With PBEsol + Landauer transport, we obtain for Co at the Σ7(321)[-111] symmetric tilt GB in fcc Ir (substituting for Ir, 1.21 solute atoms per nm²) (remark: the same calculation in r2SCAN missed its lab check on pure metals' clean boundaries; what a magnetic solute adds depends strongly on the functional; may not be converged) a solute-induced increase in specific grain boundary resistance of 0.027 fΩ m², a specific resistance (resistance × area) of 0.751 fΩ m², an average probability of electron reflection of 60.3 % and a Landauer conductance per unit cross-sectional area of 0.8023 ×10¹⁵ S/m².